According to r2SCAN+rVV10, the rubidium potassium osmium chloride RbKOsCl<sub>6</sub> [P312, #149] has a magnitude of C<sub>Q</sub>(K) of 2.39 MHz, a position of the highest-frequency peak in the potassium NQR spectrum of 1.20 MHz, a principal EFG component V<sub>zz</sub> at the Cl site of 18.5 ×10²¹ V/m², a η of the EFG at Cl of 0.23, a magnitude of C<sub>Q</sub>(Cl) of 36.6 MHz and a position of the highest-frequency peak in the chlorine NQR spectrum of 18.4 MHz.
At the r²SCAN level, RbLi6IrO6 [R-3m] shows a conduction-band effective mass of 14.00 m₀.